Calculated properties

Y₂Se₂Te (Immm); rSCAN; effective mass of electrons: 0.40 m_0
Cs₂KCo₃Se₆ (C2/m), +2.4% biaxial strain parallel to (100), zero out-of-plane strain; PBEsol; E_strain: 9.736 meV atom⁻¹; half-trace of the in-plane stress tensor (compression negative): 2.783 GPa